{"compound": "tetragonal (P42/nmc) Hf0.5Zr0.5O2 with Sr on 3.12% of the cation sites and compensating vacancies on 1.56% of the O sites", "system": "clamped to the polar phase's (111) plane at 0% biaxial strain, in its own lowest orientation, one quasi-random Zr16Hf15SrO63 cell", "method": "PBEsol", "remark": "not checked against measurements", "orientationally averaged ε_∞": 5.31}